{"formula": "amorphous SiO2 of ordinary density, built by bond switching", "case": "reaction Si-O + NH3 → Si-NH2 + H-O of one molecule with one Si-O bond, at one 1.62 Å bond picked as typical, with the attacked Si bonded to 4 O, and the leaving O to 2 Si at an angle of 157° to the bond", "xc": "rev-vdW-DF2 on r2SCAN+rVV10 geometries", "remark": "not checked against measurements; the glass is a bond-switching model", "energy of the molecule beside the bond before it reacts (relative to the free gas and the empty glass) [eV]": -0.11}
{"formula": "hydrogenated amorphous SiC with 42 atomic percent hydrogen (simulated as Si40C44H60)", "case": "reaction Si-C + H2 → Si-H + H-C of one molecule with one Si-C bond, at one 1.89 Å bond picked as typical, with the attacked Si bonded to 4 C, and the leaving C to 2 H and 2 Si at angles of 105°, 107° and 115° to the bond", "xc": "r2SCAN+rVV10", "remark": "not checked against measurements; the glass is a bond-switching model", "energy of the molecule beside the bond before it reacts (relative to the free gas and the empty glass) [eV]": -0.04}
{"formula": "phosphosilicate glass with one P to eight Si (modelled as Si32P4O74)", "case": "reaction Si-O + HCl → Si-Cl + H-O of one molecule with one Si-O bond, at one 1.62 Å bond picked as typical, with the attacked Si bonded to 4 O, and the leaving O to 2 Si at an angle of 141° to the bond", "xc": "PBE0-D3(BJ) on r2SCAN+rVV10 geometries", "remark": "not checked against measurements; the glass is a bond-switching model", "energy of the molecule beside the bond before it reacts (relative to the free gas and the empty glass) [eV]": 0.14}
{"formula": "porous organosilica glass (SiCOH) with Me/Si = 2/3 (simulation cell: Si27C18O45H54)", "case": "reaction Si-O + HCl → Si-Cl + H-O of one molecule with one Si-O bond, at one 1.61 Å bond picked as typical, with the attacked Si bonded to 4 O, and the leaving O to 2 Si at an angle of 149° to the bond", "xc": "r2SCAN+rVV10", "remark": "not checked against measurements; the glass is a bond-switching model", "energy of the molecule beside the bond before it reacts (relative to the free gas and the empty glass) [eV]": -0.41}
{"formula": "amorphous Al2SiO5", "case": "reaction Si-O + NH3 → Si-NH2 + H-O of one molecule with one Si-O bond, at one 1.66 Å bond picked as typical, with the attacked Si bonded to 4 O, and the leaving O to 1 Si and 2 Al at angles of 106° and 116° to the bond", "xc": "r2SCAN on r2SCAN+rVV10 geometries", "remark": "not checked against measurements; a learned potential made the glass; other bonds change too; the search is unsure in glasses with a metal", "energy of the molecule beside the bond before it reacts (relative to the free gas and the empty glass) [eV]": -0.42}
{"formula": "amorphous organosilicate dielectric (SiCOH) with a CH2 bridge fraction of 0.25 (model composition Si32C16O48H32)", "case": "reaction Si-O + HBr → Si-Br + H-O of one molecule with one Si-O bond, at one 1.6 Å bond picked as typical, with the attacked Si bonded to 4 O, and the leaving O to 2 Si at an angle of 158° to the bond", "xc": "r2SCAN+rVV10", "remark": "not checked against measurements; the glass is a bond-switching model", "energy of the molecule beside the bond before it reacts (relative to the free gas and the empty glass) [eV]": -0.39}
{"formula": "carbon-doped oxide (SiCOH) with one CH3 for every three Si (amorphous Si30C10O55H30 model)", "case": "reaction Si-CH3 + H2 → Si-H + CH4 of one molecule with one Si-CH3 bond, at one 1.83 Å bond picked as typical, with the attacked Si bonded to 3 O and 1 C, and the leaving C to 3 H and 1 Si at angles of 110°, 111° and 112° to the bond", "xc": "r2SCAN on r2SCAN+rVV10 geometries", "remark": "not checked against measurements; the glass is a bond-switching model", "energy of the molecule beside the bond before it reacts (relative to the free gas and the empty glass) [eV]": 0.07}
{"formula": "hydrogenated a-SiCN containing 39 atom % H (Si36N22C28H54 supercell)", "case": "reaction Si-CH3 + H2O → Si-OH + CH4 of one molecule with one Si-CH3 bond, at one 1.86 Å bond picked for a low transition state, with the attacked Si bonded to 3 N and 1 C, and the leaving C to 3 H and 1 Si at angles of 109°, 112° and 113° to the bond", "xc": "PBE0-D3(BJ) on r2SCAN+rVV10 geometries", "remark": "not checked against measurements; the glass is a bond-switching model", "energy of the molecule beside the bond before it reacts (relative to the free gas and the empty glass) [eV]": -0.35}
{"formula": "amorphous phase of Zn2SiO4", "case": "reaction Zn-O + H2O → Zn-OH + H-O of one molecule with one Zn-O bond, at one 1.96 Å bond picked as typical, with the attacked Zn bonded to 4 O, and the leaving O to 1 Si and 2 Zn at angles of 113° and 121° to the bond", "xc": "r2SCAN+rVV10", "remark": "not checked against measurements; a learned potential made the glass; other bonds change too; the search is unsure in glasses with a metal", "energy of the molecule beside the bond before it reacts (relative to the free gas and the empty glass) [eV]": -0.41}
{"formula": "Si28B24N54C8H10 model of amorphous SiBCN with 8 at.% hydrogen", "case": "reaction Si-C + H2O → Si-OH + H-C of one molecule with one Si-C bond, at one 1.93 Å bond picked for a low transition state, with the attacked Si bonded to 3 N and 1 C, and the leaving C to 2 B and 2 Si at angles of 95°, 112° and 129° to the bond", "xc": "PBE0-D3(BJ) on r2SCAN+rVV10 geometries", "remark": "not checked against measurements; the glass is a bond-switching model; this glass's gap and easiest reactions may be those of defects", "energy of the molecule beside the bond before it reacts (relative to the free gas and the empty glass) [eV]": -0.66}
{"formula": "amorphous hydrogenated carbon (a-C:H) containing 36 at.% hydrogen (C96H54 model)", "case": "reaction C=C + HF → C(F)-CH of one molecule with one C=C bond, at one 1.35 Å bond picked for a low transition state, with the attacked C bonded to 3 C, and the double bond's other C to 3 C at angles of 109° and 115° to the bond", "xc": "rev-vdW-DF2 on r2SCAN+rVV10 geometries", "remark": "not checked against measurements; the glass is a bond-switching model", "energy of the molecule beside the bond before it reacts (relative to the free gas and the empty glass) [eV]": -0.34}
{"formula": "amorphous phase of Si2N2O", "case": "reaction Si-O + HF → Si-F + H-O of one molecule with one Si-O bond, at one 1.63 Å bond picked for a low transition state, with the attacked Si bonded to 3 O and 1 N, and the leaving O to 2 Si at an angle of 120° to the bond", "xc": "rev-vdW-DF2 on r2SCAN+rVV10 geometries", "remark": "not checked against measurements; a learned potential made the glass", "energy of the molecule beside the bond before it reacts (relative to the free gas and the empty glass) [eV]": -0.53}
{"formula": "a-SiO_x with x = 1.75 (simulation cell: Si40O70)", "case": "reaction Si-O + H2O → Si-OH + H-O of one molecule with one Si-O bond, at one 1.63 Å bond picked for a low transition state, with the attacked Si bonded to 4 O, and the leaving O to 2 Si at an angle of 137° to the bond", "xc": "rev-vdW-DF2 on r2SCAN+rVV10 geometries", "remark": "not checked against measurements; the glass is a bond-switching model", "energy of the molecule beside the bond before it reacts (relative to the free gas and the empty glass) [eV]": -0.45}
{"formula": "hydrogenated amorphous silicon carbonitride (SiCN:H) with 21% H (modelled as Si46N32C26H28)", "case": "reaction Si-H + H2O → Si-OH + H2 of one molecule with one Si-H bond, at one 1.49 Å bond picked for a low transition state, with the attacked Si bonded to 1 H, 1 N and 2 C, and the leaving H to 1 Si", "xc": "r2SCAN+rVV10", "remark": "not checked against measurements; the glass is a bond-switching model; this glass's gap and easiest reactions may be those of defects", "energy of the molecule beside the bond before it reacts (relative to the free gas and the empty glass) [eV]": -0.86}
{"formula": "borophosphosilicate glass with three B and two P to 14 Si (modelled as Si28B6P4O75)", "case": "reaction B-O + NH3 → B-NH2 + H-O of one molecule with one B-O bond, at one 1.35 Å bond picked as typical, with the attacked B bonded to 3 O, and the leaving O to 1 B and 1 Si at an angle of 149° to the bond", "xc": "PBE0-D3(BJ) on r2SCAN+rVV10 geometries", "remark": "not checked against measurements; the glass is a bond-switching model; other bonds change too", "energy of the molecule beside the bond before it reacts (relative to the free gas and the empty glass) [eV]": -0.76}
{"formula": "amorphous SiOCN with 11% H (modelled as Si40O40N18C10H14)", "case": "reaction Si-C + HF → Si-F + H-C of one molecule with one Si-C bond, at one 1.86 Å bond picked as typical, with the attacked Si bonded to 2 O, 1 N and 1 C, and the leaving C to 2 H and 2 Si at angles of 109°, 110° and 112° to the bond", "xc": "PBE0-D3(BJ) on r2SCAN+rVV10 geometries", "remark": "not checked against measurements; the glass is a bond-switching model", "energy of the molecule beside the bond before it reacts (relative to the free gas and the empty glass) [eV]": -0.10}
{"formula": "amorphous SiO2 (OH/Si = 1/6, modeled as Si36O75H6)", "case": "reaction Si-OH + H2 → Si-H + H2O of one molecule with one Si-OH bond, at one 1.62 Å bond picked for a low transition state, with the attacked Si bonded to 4 O, and the leaving O to 1 H and 1 Si at an angle of 114° to the bond", "xc": "r2SCAN+rVV10", "remark": "not checked against measurements; the glass is a bond-switching model", "energy of the molecule beside the bond before it reacts (relative to the free gas and the empty glass) [eV]": -0.13}
{"formula": "amorphous phase of AlN", "case": "reaction Al-N + H2 → Al-H + H-N of one molecule with one Al-N bond, at one 1.97 Å bond picked as typical, with the attacked Al bonded to 4 N, and the leaving N to 4 Al at angles of 89°, 107° and 112° to the bond", "xc": "rev-vdW-DF2 on r2SCAN+rVV10 geometries", "remark": "not checked against measurements; a learned potential made the glass; the search is unsure in glasses with a metal", "energy of the molecule beside the bond before it reacts (relative to the free gas and the empty glass) [eV]": 1.28}
{"formula": "amorphous phase of Y2Si2O7", "case": "reaction Y-O + H2O → Y-OH + H-O of one molecule with one Y-O bond, at one 2.32 Å bond picked for a low transition state, with the attacked Y bonded to 8 O, and the leaving O to 1 Si and 2 Y at angles of 100° and 163° to the bond", "xc": "PBE0-D3(BJ) on r2SCAN+rVV10 geometries", "remark": "not checked against measurements; a learned potential made the glass; other bonds change too; the search is unsure in glasses with a metal", "energy of the molecule beside the bond before it reacts (relative to the free gas and the empty glass) [eV]": -1.63}
{"formula": "amorphous phase of Hf2Si2O5N2", "case": "reaction Si-N + H2O → Si-OH + H-N of one molecule with one Si-N bond, at one 1.69 Å bond picked as typical, with the attacked Si bonded to 3 O and 1 N, and the leaving N to 2 Si and 1 Hf at angles of 121° and 139° to the bond", "xc": "r2SCAN on r2SCAN+rVV10 geometries", "remark": "not checked against measurements; a learned potential made the glass; other bonds change too; the search is unsure in glasses with a metal", "energy of the molecule beside the bond before it reacts (relative to the free gas and the empty glass) [eV]": -0.07}
{"formula": "amorphous phase of HfO2", "case": "reaction Hf-O + CH3OH → Hf-OCH3 + H-O of one molecule with one Hf-O bond, at one 2.4 Å bond picked for a low transition state, with the attacked Hf bonded to 6 O, and the leaving O to 4 Hf at angles of 88°, 122° and 132° to the bond", "xc": "PBE0-D3(BJ) on r2SCAN+rVV10 geometries", "remark": "not checked against measurements; a learned potential made the glass; other bonds change too; the search is unsure in glasses with a metal", "energy of the molecule beside the bond before it reacts (relative to the free gas and the empty glass) [eV]": -0.16}
{"formula": "amorphous Nb2O5", "case": "reaction Nb-O + H2O → Nb-OH + H-O of one molecule with one Nb-O bond, at one 2 Å bond picked as typical, with the attacked Nb bonded to 6 O, and the leaving O to 2 Nb at an angle of 163° to the bond", "xc": "PBE0-D3(BJ) on r2SCAN+rVV10 geometries", "remark": "not checked against measurements; a learned potential made the glass; other bonds change too; the search is unsure in glasses with a metal", "energy of the molecule beside the bond before it reacts (relative to the free gas and the empty glass) [eV]": -0.67}
{"formula": "SiN:H (Si-rich, amorphous, H content 13 at.%, model Si52N56H16)", "case": "reaction Si-N + H2O → Si-OH + H-N of one molecule with one Si-N bond, at one 1.75 Å bond picked as typical, with the attacked Si bonded to 1 H and 3 N, and the leaving N to 3 Si at angles of 108° and 125° to the bond", "xc": "r2SCAN+rVV10", "remark": "not checked against measurements; the glass is a bond-switching model; other bonds change too", "energy of the molecule beside the bond before it reacts (relative to the free gas and the empty glass) [eV]": -0.62}
{"formula": "amorphous phase of Si3N4", "case": "reaction Si-N + H2 → Si-H + H-N of one molecule with one Si-N bond, at one 1.74 Å bond picked as typical, with the attacked Si bonded to 4 N, and the leaving N to 3 Si at angles of 93° and 145° to the bond", "xc": "r2SCAN+rVV10", "remark": "not checked against measurements; a learned potential made the glass", "energy of the molecule beside the bond before it reacts (relative to the free gas and the empty glass) [eV]": 1.26}
{"formula": "non-crystalline sp² BN", "case": "reaction B-N + NH3 → B-NH2 + H-N of one molecule with one B-N bond, at one 1.48 Å bond picked for a low transition state, with the attacked B bonded to 3 N, and the leaving N to 3 B at angles of 102° and 143° to the bond", "xc": "r2SCAN+rVV10", "remark": "not checked against measurements; the glass is a bond-switching model", "energy of the molecule beside the bond before it reacts (relative to the free gas and the empty glass) [eV]": -1.36}
{"formula": "fluorinated silica glass (SiOF) at 7 at.% F (simulated as Si36F8O68)", "case": "reaction Si-F + H2O → Si-OH + HF of one molecule with one Si-F bond, at one 1.58 Å bond picked as typical, with the attacked Si bonded to F at 1.58, O at 1.60, O at 1.60 and O at 1.63 Å, and the leaving F to 1 Si", "xc": "r2SCAN+rVV10", "remark": "not checked against measurements; the glass is a bond-switching model", "energy of the molecule beside the bond before it reacts (relative to the free gas and the empty glass) [eV]": -0.51}
{"formula": "amorphous phase of Al2O3", "case": "reaction Al-O + HF → Al-F + H-O of one molecule with one Al-O bond, at one 1.85 Å bond picked for a low transition state, with the attacked Al bonded to 5 O, and the leaving O to 3 Al at angles of 92° and 145° to the bond", "xc": "rev-vdW-DF2 on r2SCAN+rVV10 geometries", "remark": "not checked against measurements; a learned potential made the glass; the search is unsure in glasses with a metal", "energy of the molecule beside the bond before it reacts (relative to the free gas and the empty glass) [eV]": -0.37}
{"formula": "SiCO glass without hydrogen (carbon content 9 at.%, represented by Si42C10O64)", "case": "reaction Si-O + H2 → Si-H + H-O of one molecule with one Si-O bond, at one 1.67 Å bond picked for a low transition state, with the attacked Si bonded to 4 O, and the leaving O to 2 Si at an angle of 158° to the bond", "xc": "r2SCAN+rVV10", "remark": "not checked against measurements; the glass is a bond-switching model", "energy of the molecule beside the bond before it reacts (relative to the free gas and the empty glass) [eV]": -0.10}
{"formula": "amorphous phase of InGaZnO4", "case": "reaction In-O + H2O → In-OH + H-O of one molecule with one In-O bond, at one 2.09 Å bond picked as typical, with the attacked In bonded to 5 O, and the leaving O to 1 Ga, 1 Zn and 1 In at angles of 102° and 137° to the bond", "xc": "r2SCAN+rVV10", "remark": "not checked against measurements; a learned potential made the glass; other bonds change too; the search is unsure in glasses with a metal", "energy of the molecule beside the bond before it reacts (relative to the free gas and the empty glass) [eV]": -0.39}
{"formula": "amorphous phase of ZrSiO4", "case": "reaction Zr-O + H2O → Zr-OH + H-O of one molecule with one Zr-O bond, at one 2.23 Å bond picked as typical, with the attacked Zr bonded to 7 O, and the leaving O to 4 Zr at angles of 97°, 109° and 140° to the bond", "xc": "r2SCAN+rVV10", "remark": "not checked against measurements; a learned potential made the glass; other bonds change too; the search is unsure in glasses with a metal", "energy of the molecule beside the bond before it reacts (relative to the free gas and the empty glass) [eV]": -0.77}
{"formula": "amorphous phase of Si4O5N2", "case": "reaction Si-O + H2O → Si-OH + H-O of one molecule with one Si-O bond, at one 1.62 Å bond picked as typical, with the attacked Si bonded to 3 O and 1 N, and the leaving O to 2 Si at an angle of 124° to the bond", "xc": "r2SCAN+rVV10", "remark": "not checked against measurements; a learned potential made the glass", "energy of the molecule beside the bond before it reacts (relative to the free gas and the empty glass) [eV]": -0.55}
{"formula": "hydrogenated amorphous silicon nitride (SiN:H) with 20% H (modelled as Si44N62H26)", "case": "reaction Si-N + H2 → Si-H + H-N of one molecule with one Si-N bond, at one 1.75 Å bond picked for a low transition state, with the attacked Si bonded to 4 N, and the leaving N to 3 Si at angles of 116° and 133° to the bond", "xc": "r2SCAN on r2SCAN+rVV10 geometries", "remark": "not checked against measurements; the glass is a bond-switching model", "energy of the molecule beside the bond before it reacts (relative to the free gas and the empty glass) [eV]": 0.17}